Q: What does r²SCAN give for PtPdNi2Si2 (P4mm) (+1.6% uniaxial strain along [001])?
A: The ρph(300 K) in the ab plane is 11.59 μΩ·cm, the c-axis electron-phonon resistivity at room temperature is 15.01 μΩ·cm, the electron-phonon mass enhancement parameter λ is 0.133 and the 300 K electron mean free path is 23.09 nm.

Task: estimate the LDA result for CaIrRuGe2 (I-4m2).
Answer: DOS near EF (about ±0.2 eV) 0.485 states/eV per atom

Task: estimate the LDA (VWN) result for YLiTl2I6 (Fm-3m, no. 225) (remark: doubtful).
Answer: directionally averaged hole effective mass (harmonic mean) 0.926 mₑ

Task: estimate the HSE06+D3 result for RuHfI6 (P-31m, no. 162) (-0.75% biaxial strain in the (0001) plane).
Answer: computed band gap 2.35 eV

Q: What does BLYP+U give for FeCaOTe (P21/m, no. 11) (on the lattice of CaFeOSe)?
A: The maximum local spin moment is 3.612 μB.

Q: What does PBEsol give for ZnAgSO4F (C2/c, no. 15)?
A: The average high-frequency dielectric constant is 3.251 and the isotropically averaged refractive index n(λ → ∞) is 1.803.

Task: estimate the PBEsol result for BaLa2SnO6 (R3).
Answer: bulk elastic modulus 101 GPa

Q: What does r²SCAN give for HgAg2Li3At6 (P31m, no. 157) (on the lattice of Li3Ag2AuAt6)?
A: The average nearest-neighbor distance ⟨dNN⟩ is 2.864 Å and the ⟨dNN⟩ (Hg site, 4-fold coordination) is 3.148 Å.

Q: What does MACE-MPA-0 (machine-learned potential) give for Ta3NaRb2O9 (P-3m1, no. 164)?
A: The volume is 13.2 Å^3/atom.

Q: What does PET-MAD-S 1.6 (machine-learned potential) give for Zn2CuCa (R3m, no. 160)?
A: The volume is 19.6 Å^3/atom.

Task: estimate the PET-OMat-S (machine-learned potential) result for Hg4SSe2Te (R3m).
Answer: elastic stiffness coefficient c44 12.35 GPa, Poisson's ratio νH in the Hill approximation 0.344, longitudinal sound velocity vl (polycrystalline) 2.787 km/s, shear sound speed (polycrystalline) 1.361 km/s and Debye temperature (elastic) 144.4 K

Task: estimate the SevenNet-0 (machine-learned potential) result for InZr4C2Se (P-6m2, no. 187).
Answer: lowest optical phonon frequency at Γ (imaginary shown as negative) 54.13 cm^-1

Task: estimate the PET-OMat-S (machine-learned potential) result for BaSrSn2Se4 (P2/m).
Answer: VRH shear modulus G 23.80 GPa, Young's modulus E in the Hill approximation 60.41 GPa, Poisson's ratio νH in the Hill approximation 0.269, longitudinal sound velocity vl (polycrystalline) 3.829 km/s, shear sound speed (polycrystalline) 2.153 km/s and Debye temperature (elastic) 225.9 K

Task: estimate the PET-MAD-S 1.6 (machine-learned potential) result for PtTi4 (R-3m, no. 166).
Answer: volume 16.2 Å^3/atom

Task: estimate the r²SCAN result for In2GdRbI6 (R3, no. 146).
Answer: bulk elastic modulus 11 GPa

Task: estimate the rev-vdW-DF2 result for PbZnSr2S4 (P2/m, no. 10).
Answer: directionally averaged hole effective mass (harmonic mean) 0.678 mₑ